Simulation summary

DD-r²SCAN predicts that an Ag substitutional on Hf in HfZrO4 (Pc, monoclinic) (ordered alloy, ground-state structure in each charge state) (remark: not checked against measurements) has a charge-state transition level (2−/3−) referenced to the VBM of 3.26 eV, a linear pressure coefficient of ε(-2/-3) − E_VBM of 43 meV/GPa and a pressure coefficient of the energy separation from the (-2/-3) level up to the CBM of -29 meV/GPa.
DD-r²SCAN gives the Ge self-interstitial in diamond-cubic Ge (Fd-3m, cubic) (total magnetic moment 0 μB for q = +2 and 1 μB for q = +1) (remark: one charge is never the lowest (negative U)) a charge-state transition level (2+/+) referenced to the VBM of 0.62 eV and a charge-state transition level (2+/+) under the CBM of 0.08 eV.
HSE predicts that Rh on Zr's site in monoclinic ZrO2 (P21/c) (net spin 1 μB at charge -4 and 0 μB at charge -5, in a metastable form at charge -5) (remark: one charge is never the lowest (negative U); it has rearranged away from the named sites) has a charge-state transition level (4−/5−) referenced to the VBM of 5.02 eV and a charge-state transition level (4−/5−) under the CBM of 0.27 eV.
dielectric-dependent range-separated hybrid r²SCAN predicts that free-standing 1T-HfS2 monolayer with Cu at the Hf site (remark: such values missed their lab check) has a charge-state transition level (+/0) referenced to the VBM of 0.68 eV, a charge-state transition level (+/0) under the CBM of 2.37 eV, an ε(+1/0) − E_vac of -6.81 eV, a charge-state transition level (0/−) referenced to the VBM of 1.22 eV, a charge-state transition level (0/−) under the CBM of 1.83 eV and an ε(0/-1) − E_vac of -6.27 eV.
DD-RSH-CAM predicts that As in an interstitial position in beta-SiC (remark: a lower state may be missing; a less sure level; an unsure finite-size correction; the guest may have taken a host atom's site; this method missed its lab check) has a charge-state transition level (5+/2+) referenced to the VBM of 0.93 eV and a charge-state transition level (5+/2+) under the CBM of 1.52 eV.
HISS gives the O self-interstitial in monoclinic HfO2 (total magnetic moment 0 μB for q = +2 and 1 μB for q = +1) (remark: this method missed its lab check) a charge-state transition level (2+/+) referenced to the VBM of 1.44 eV and a charge-state transition level (2+/+) under the CBM of 5.14 eV.
HISS gives an Os substitutional on Si in beta-Si3N4 (total magnetic moment 1 μB for q = +1 and 0 μB for q = 0) (remark: this method missed its lab check) a charge-state transition level (+/0) referenced to the VBM of 1.84 eV and a charge-state transition level (+/0) under the CBM of 4.78 eV.
DD-RSH-CAM gives a Fe substitutional on Al in alpha-AlF3 (R-3c, rhombohedral) (remark: less sure for a partly filled d or f shell; the carriers may be the host's own; a charge may not be stable; the host's gap may be too wide; this method missed its lab check) a charge-state transition level (3+/0) referenced to the VBM of 2.29 eV and a charge-state transition level (3+/0) under the CBM of 13.22 eV.
DD-r²SCAN predicts that N on Al's site in wurtzite AlN (P63mc) (net spin 2 μB at charge -2 and 1 μB at charge -3, in a metastable form at charge -3) has a charge-state transition level (2−/3−) referenced to the VBM of 4.67 eV and a charge-state transition level (2−/3−) under the CBM of 1.98 eV.
r²SCAN with HSE06 band edges gives an Ir substitutional on Zn in ZnInGaO4 (R3m, rhombohedral) (remark: spin-orbit coupling matters here, and is left out; less sure for a partly filled d or f shell; an unsure finite-size correction; the host's gap may be too narrow) a charge-state transition level (3+/2+) referenced to the VBM of 1.34 eV and a charge-state transition level (3+/2+) under the CBM of 1.69 eV.
HSE gives a substitutional nitrogen impurity (N_O) in amorphous In-Ga-Zn-O of composition In:Ga:Zn = 1:2:1 (at an O position whose bonds measured 1.84 and 1.87 Å to Ga and 2.33 Å to Zn before the defect was introduced) (remark: a learned potential made the glass; not checked against measurements, and a related check on crystals missed; one site in one model) a charge-state transition level (+/−) referenced to the VBM of 1.87 eV.
r²SCAN+rVV10 predicts that Ge_Mo point defect in suspended monolayer 2H-MoS2 (remark: such values missed their lab check) has a charge-state transition level (+/0) referenced to the VBM of 0.08 eV, a charge-state transition level (+/0) under the CBM of 1.69 eV, an ε(+1/0) − E_vac of -6.08 eV, a charge-state transition level (0/−) referenced to the VBM of 0.94 eV, a charge-state transition level (0/−) under the CBM of 0.83 eV and an ε(0/-1) − E_vac of -5.22 eV.
DD-RSH-CAM predicts that Al in an interstitial position in zircon-type HfSiO4 (remark: a lower state may be missing; this method missed its lab check) has a charge-state transition level (3+/+) referenced to the VBM of 5.98 eV and a charge-state transition level (3+/+) under the CBM of 2.88 eV.
DD-RSH-CAM gives a F substitutional on P in zinc-blende GaP a charge-state transition level (2+/0) referenced to the VBM of 0.78 eV and a charge-state transition level (2+/0) under the CBM of 1.54 eV.
r²SCAN with HSE06 band edges + a polaron self-interaction correction predicts that a Hf substitutional on Pb in macedonite (PbTiO3) (remark: spin-orbit coupling matters here, and is left out; less sure for a partly filled d or f shell; the host's gap is unsure) has a charge-state transition level (2+/+) referenced to the VBM of 2.79 eV and a charge-state transition level (2+/+) under the CBM of 0.27 eV.
HSE predicts that a Si substitutional on F in cubic CaF2 (remark: a charge may not be stable; the host's gap may be too narrow) has a charge-state transition level (+/0) referenced to the VBM of 6.87 eV, a charge-state transition level (+/0) under the CBM of 2.58 eV, a charge-state transition level (0/−) referenced to the VBM of 6.89 eV and a charge-state transition level (0/−) under the CBM of 2.55 eV.
HSE predicts that P on Al's site in α-Al2O3 (R-3c) (net spin 0 μB at charge +2 and 1 μB at charge +1) (remark: one charge is never the lowest (negative U)) has a charge-state transition level (2+/+) referenced to the VBM of 5.14 eV and a charge-state transition level (2+/+) under the CBM of 2.97 eV.
HSE gives free-standing 1T-ZrS2 monolayer with Te at the S site (remark: one charge is never the lowest in HSE06 (negative U); such values missed their lab check) a charge-state transition level (2+/+) referenced to the VBM of 0.49 eV, a charge-state transition level (2+/+) under the CBM of 1.57 eV, an ε(+2/+1) − E_vac of -6.62 eV, a charge-state transition level (+/0) referenced to the VBM of 0.25 eV, a charge-state transition level (+/0) under the CBM of 1.80 eV and an ε(+1/0) − E_vac of -6.85 eV.
DD-RSH-CAM predicts that a Cr substitutional on Nb in trigonal LiNbO3 (remark: less sure for a partly filled d or f shell; a charge may not be stable; this method missed its lab check) has a charge-state transition level (2−/3−) referenced to the VBM of 5.71 eV and a charge-state transition level (2−/3−) under the CBM of 0.58 eV.
G0W0 from r²SCAN + r²SCAN relaxation energies predicts that P in an interstitial position in ScAl7N8 (Cm, monoclinic) (alloy with ordered site occupancies) (remark: a lower state may be missing; the host's gap may be too narrow; not converged with the cell's size; not checked against measurements) has a charge-state transition level (0/−) referenced to the VBM of 3.80 eV.
r²SCAN+rVV10 + SOC predicts that the P_Se–V_Se complex with the vacancy across the layer in free-standing monolayer 2H-WSe2 (remark: such values missed their lab check) has a charge-state transition level (+/0) referenced to the VBM of -0.22 eV, a charge-state transition level (+/0) under the CBM of 1.63 eV, an ε(+1/0) − E_vac of -5.31 eV, a charge-state transition level (0/−) referenced to the VBM of 0.43 eV, a charge-state transition level (0/−) under the CBM of 0.98 eV and an ε(0/-1) − E_vac of -4.66 eV.
DD-r²SCAN predicts that the Sn-Pt pair (Sn_Si–Pt_Si) in diamond cubic Si (total magnetic moment 0 μB for q = +2 and 1 μB for q = +1) has a charge-state transition level (2+/+) referenced to the VBM of 0.04 eV and a charge-state transition level (2+/+) under the CBM of 1.11 eV.
r²SCAN+rVV10 predicts that free-standing 1T-PtS2 monolayer with C at the S site (remark: such values missed their lab check) has a charge-state transition level (+/0) referenced to the VBM of -0.21 eV, a charge-state transition level (+/0) under the CBM of 2.27 eV, an ε(+1/0) − E_vac of -6.88 eV, a charge-state transition level (0/−) referenced to the VBM of 1.98 eV, a charge-state transition level (0/−) under the CBM of 0.08 eV and an ε(0/-1) − E_vac of -4.70 eV.
HSE predicts that a Co substitutional on B in hexagonal BN (remark: less sure for a partly filled d or f shell; a charge may not be stable; the host's gap may be too narrow; this method missed its lab check) has a charge-state transition level (−/2−) referenced to the VBM of 5.50 eV and a charge-state transition level (−/2−) under the CBM of 0.02 eV.